Computed values

Formula	Symmetry	System	Method	Remark	Result
amorphous In-Ga-Zn-O (In:Ga:Zn = 1:1:4)	-	O atom (bonded to 4 Zn; 2.66 Å from the defect) at an O vacancy holding two H (charge 0; as two H on metals; the missing O was bonded to 2 Ga and 1 Zn; nearest metals Zn at 1.9 Å, Ga at 1.9 Å, Ga at 2.1 Å, Ga at 3.0 Å and Ga at 3.1 Å)	r²SCAN	not checked against measurements; a learned potential made the glass; includes a lasting rearrangement of the glass; with the core hole its sign may differ	initial-state O 1s core-level shift (CLS) from the mean O binding energy in the defect-free film -0.07 eV; initial-state ΔBE(O 1s) vs. the same atom without the defect -0.20 eV
clean TiN (100) facet	-	MoO2Cl2 adsorbed on a full inhibitor layer of hexamethyldisilazane (bound by SiMe3(NHSiMe3) → Si2C6H18N* + ½ H2; 1.7 per nm²), 1.78 nm² cell	r2SCAN+rVV10	not checked against measurements; its electronic state is in doubt	molecular E$_{ads}$, negative for exothermic adsorption -3.69 eV
polar orthorhombic (Pca21) ZrO2 with uncompensated vacancies on 3.12% of the O sites	-	(111) film at 0% biaxial strain, Zr32O62 cell, single domain, axis 1 the long one and 3 along the polarization as counted from fluorite	r2SCAN+rVV10	not checked against measurements	C44 87 GPa; C55 91 GPa; C66 127 GPa
polar orthorhombic (Pca21) ZrO2 with La on 3.12% of the cation sites and Ta on 3.12% of the cation sites	-	stress-free, one quasi-random Zr30LaTaO64 cell, uniform polarization reversal with the polar and spacer layers swapping roles	PBEsol	the same calculation in r2SCAN+rVV10 missed its lab check; the saddle didn't fully converge; another path to the same state is lower; real films switch at far lower fields	intrinsic coercive field from the maximum slope of the switching path, forward 13.5 MV/cm; ideal coercive field from the steepest point of the switching energy profile, backward 13.8 MV/cm
monoclinic HfO$_2$ (P21/c)	-	clamped to the polar phase's (011) plane at +2% biaxial strain, in its own lowest orientation	LDA	not checked against measurements	mean static relative permittivity at constant strain 19.1; static permittivity normal to the film (at fixed strain, with its long axis at about 45° to the film's normal, its twofold axis in the film's plane and the normal within its obtuse angle) 20.4; mean high-frequency relative permittivity 5.21; smallest eigenvalue of the static ε$_r$ tensor at zero strain change 16.8; middle principal static relative permittivity at fixed strain 19.7; largest principal static ε$_r$ at constant strain 20.8
monoclinic (P21/c) Hf0.5Zr0.5O2 with N on 6.25% of the anion sites and compensating vacancies on 3.12% of the O sites	-	stress-free, one quasi-random Hf16Zr16O58N4 cell	r2SCAN+rVV10	not checked against measurements	shortest lattice parameter of the pseudocubic cell 5.139 Å; pseudocubic lattice parameter b$_{pc}$, with a$_{pc}$ ≤ b$_{pc}$ ≤ c$_{pc}$ 5.189 Å; largest pseudocubic lattice parameter 5.308 Å
O interstitial at the coincidence-site interface between Si-terminated NiSi$_2$(111) and Ta-terminated WC-type TaN(0001)	-	one solute atom per 0.88 nm², matched at 7:12 surface cells, rotated by 10.9°, TaN strained by -1% and -1%	r²SCAN	this method missed its lab check; an idealized interface, with no sites tried inside the TaN; the host has moments that may be an artifact; the conductor would break within itself first	ΔW$_{sep}$ per solute atom (Rice-Wang), solute on the TaN fracture surface, negative for embrittlement -2.70 eV; change in work of separation per unit area, solute on the TaN fracture surface -0.49 J/m²
V_O in amorphous In-Ga-Zn-O (In:Ga:Zn = 4:1:1 at. ratio)	-	mean over samples	HISS + transition-state theory with r2SCAN prefactors	a learned potential made the glass; not checked against measurements	activation energy for defect diffusion (charge +2, 100–400 °C) 1.59 eV
alpha-quartz SiO2	P3221	F on O's site next to P on Si's site, charge -1, spin 1/2, about C1 symmetry, nucleus: P with 3 O at 1.62 to 1.74 Å and 1 Si at 2.47 Å, part of the defect and with the most spin	HSE06	this charge is never the stable one; the isotropic part lacks core polarization	³¹P principal hyperfine coupling constant (smallest in magnitude) 675 MHz; middle principal phosphorus-31 HFC value by magnitude 718 MHz; ³¹P principal hyperfine coupling constant (largest in magnitude) 1061 MHz
thermal ALD Ir on Ir(211) (metal precursor Ir(MeCp)(COD), reactant gas O$_3$)	-	doses: 10 Pa for 2 s then 100 Pa for 10 s, with 5 s purges, cod: 1,5-cyclooctadiene	a mean-field microkinetic model on rev-vdW-DF2 (worse than guessing on published processes)	this model missed its lab check; every site acts as a step edge in the model; the precursor already loosens a ligand as it lands; the model has no sink for the precursor's carbon, so any that stays limits growth; saturation is unsure, as dense layers rebuild the surface; no growth of Ir, with solid IrO2 favoured; that may be false, as this functional puts deposition too far uphill; not yet steady	net Ir GPC at 100 °C 0.00 atoms/nm²
interstitial oxygen in amorphous InGaZnO$_4$	-	at a site where it rests at charge 0 as a peroxide ion, with O bonded to In at 2.24 Å, In at 2.25 Å, In at 2.30 Å, and O bonded to Ga at 2.09 Å, Ga at 2.32 Å, Fermi level at the conduction band minimum, against ½O2	HISS	a learned potential made the glass; not checked against measurements, and a related check on crystals missed; a single hole may be bound too weakly; one site in one model	E$_{form}$, charge state -1 -0.40 eV
reaction Ir(EtCp)(cod)(g) + AlH3(N(CH3)3)(g) → IrAl(s) + cyclo[C(CHCH3)CHCHCHCH](g) + 5 C2H4(g) + HCN(g) + 2 H2(g)	-	cod: 1,5-cyclooctadiene	CCSD(T) with measured sublimation enthalpies and rev-vdW-DF2's formation energy of the solid	-	change in enthalpy on reaction, ΔH, at 298 K 3.09 eV
Al3Ni	Pnma	jump of one host Ni atom into a neighboring Ni vacancy, 4.07 Å jump with fractional vector 0.26, 0.5, 0.11	RPBE	not checked against measurements; the jump passes through an intermediate minimum	migration energy E$_m$ 2.58 eV
non-crystalline Si$_3$N$_4$ with 4.3 surface NH$_2$ and 4.3 surface NH per square nanometer	-	reaction [C2H3O2]* + HfCp(NMe2)3 → NMe2* + [C2H3O2]Hf(C5H5)(NMe2)2 (HfCp(NMe2)3 = (cyclopentadienyl)tris(dimethylamido)hafnium) at a full inhibitor layer of acetic acid (bound by AcOH + NH2* → C2H3O2* + NH3; 4.3 per nm²), less one molecule per cell,, 1.16 nm² cell	rev-vdW-DF2//r2SCAN+rVV10	not checked against measurements; its edge-sharing tetrahedra may be unusually reactive; one patch of a glass that a learned potential made; the separated products may be too high; the slab has a lower form	reaction energy from the separated reactants to the separated products -0.86 eV
Be-doped rock-salt MgO (2 Be replacing Mg in 16 formula units)	-	one quasi-random cell, (111) film clamped to the lattice of VN, space group P1, pseudocubic axes a ≤ b ≤ c	PBEsol	not checked against measurements	a 4.122 Å; unit-cell edge length b 4.122 Å; c 4.123 Å; V/f.u. 17.50 Å^3; max. cell-angle deviation from 90° 1.3 degrees
gas-phase dissociative ionization e⁻ + Mo(MeCp)(CO)2(NO) → Mo(MeCp)(CO)2 + NO⁺ + 2 e⁻	-	-	r2SCAN-D4//ωB97X-D3(BJ)	not checked against measurements	thermodynamic threshold energy at 0 K 13.37 eV
4H-silicon carbide	-	substitutional tin impurity at the carbon site, 4H polytype, hexagonal (h) C site, charge +1, 1 unpaired electron, no free-carrier scattering, averaged over directions	PBEsol (partly with r2SCAN force constants) + T-matrix and Boltzmann transport	the same calculation in r2SCAN missed its lab check on dopants that give free carriers; the defect's scattering is probably a little low; leaves out scattering by the defect's spin or reorientation; rough, as it's largely extrapolated to long waves; rough, as its electronic state depends on the k-points; sensitive to a small gap between the defect's levels	phonon thermal conductivity at 300 K and a defect density of 1 × 10²¹ cm⁻³ 36.3 W/mK
aqueous cleavage of the Si-O bond of Si(OH)3-OH by H2O2 (keeping its O-O bond)	-	3 further explicit waters, etchant at 1 mol/L, associative path	ωB97M-V/SMD//B3LYP-D4	this method missed its lab check	ΔE(TS3, Si–O cleavage) relative to isolated reactants 4.1 kJ mol⁻¹; E$_{el}$(product complex) − E$_{el}$(separated reactants) -23.9 kJ mol⁻¹
Ca and Si co-doped wurtzite AlN (16.7% and 16.7% of cation sites, respectively)	-	(0001) film at -2% biaxial strain, one quasi-random Al32Ca8Si8N48 cell, single domain	r2SCAN+rVV10	-	C33 (clamped-ion) 460 GPa
WF$_6$(g) + 10 SiH$_3$Cl(g) → WSi$_2$(s) + 5 SiCl$_2$(g) + 3 SiF$_2$(g) + 15 H$_2$(g)	-	-	r2SCAN+rVV10//rev-vdW-DF2	this method missed its lab check, putting depositions too far uphill	electronic energy change of the reaction, ΔE 7.34 eV; Gibbs reaction energy at 200 °C, all gases at 1 bar each -0.71 eV; Gibbs reaction energy at 300 °C, all gases at 1 bar each -2.21 eV; Gibbs reaction energy at 400 °C, all gases at 1 bar each -3.71 eV
Si(100)-p(2×2) + 13.5 Br/nm², adsorbed on the bare buckled-dimer surface	-	1.18 nm² cell	r2SCAN+rVV10	a rebuilt layer, which a real surface needn't reach; from a provisional projection	⟨ICOHP⟩ of intact Si–Si back bonds, before modification, surface Si sites taking up 1 added Br -5.46 eV; mean ICOHP of the intact Si–Si back bonds after modification, for surface Si bonded to 1 added Br -5.46 eV
a-Ta$_2$O$_5$ slab with 4.7 surface OH per nm²	-	reaction O-[C4H12NSi]* + HfCl4 → O-HfCl3* + [C4H12NSi]Cl at a full inhibitor layer of bis(dimethylamino)dimethylsilane (bound by SiMe2(NMe2)2 + H* → SiC4H12N* + C2H7N; 3.1 per nm²), less one molecule per cell,, 1.27 nm² cell	r2SCAN+rVV10	one patch of a glass that a learned potential made; the slab has a lower form	Bader partial charge on the reacting O atom in the transition-state structure -1.32 e; Bader partial charge on the reacting Si atom in the transition-state structure 2.89 e; Bader partial charge on the reacting Hf atom in the transition-state structure 2.52 e; Bader partial charge on the reacting Cl atom in the transition-state structure -0.67 e
CH$_3$CHCH$_2$(ads) → CH$_3$CHCH(ads) + H(ads) on the Ru(10$\bar{1}$1) surface	-	-	optB88-vdW//rev-vdW-DF2	not checked against measurements	reaction energy E$_{rxn}$, non-interacting separate adsorbates -0.29 eV
amorphous In-Ga-Zn oxide (In:Ga:Zn = 1:3:2)	-	O atom (bonded to 1 In, 1 Ga and 1 Zn; 3.73 Å from the defect) at interstitial H (charge -1; as a hydroxyl; nearest metals Zn at 2.6 Å, In at 2.6 Å, In at 2.7 Å, Ga at 3.0 Å and Ga at 3.1 Å)	HSE06 on r2SCAN geometries	such values missed their lab check; a learned potential made the glass; metals trap two of the electrons, and in HSE06 such forms are almost never as stable as charge +1	¹⁷O QCC (C_Q) 5.44 MHz